First-principles data

* orthorhombic ScVSi (space group Pnma, no. 62): DFT-r2SCAN electrons per atom (filled shells, Sc 3d) 1.9, band centre from the Fermi level (filled shells, Sc 3d) -1.81 eV, electrons per atom (filled shells, V 3d) 3.9, band centre from the Fermi level (filled shells, V 3d) -1.63 eV, electrons per atom (filled shells, Si 3p) 3.4, band centre from the Fermi level (filled shells, Si 3p) -2.75 eV